Simulation summary

Calculations on aqueous-phase oxidation of the germanium–hydrogen bond of Ge(GeH3)F2-H, a cluster representing germanium, by peroxyacetic acid (3 extra explicit H2O, [etchant] = 1 M, one-step oxidation, not the lowest path found) with PBE0-D3(BJ)/SMD//B3LYP-D4 (remark: this method missed its lab check; ωB97M-V's barriers for Ge and SiGe are far above those from measured etch rates) yield a Gibbs energy barrier at 25 °C (largest rise from the reactants or any minimum reached first) of 107.6 kJ/mol.